First-principles data

compound & case & functional & remark & enthalpy referenced to the rock salt (B1) polymorph [meV/atom] \\
\hline
orthorhombic GeSe & at a pressure of 2 GPa & SCAN & doubtful: it includes the strain energy of another functional's geometry & 15.01 \\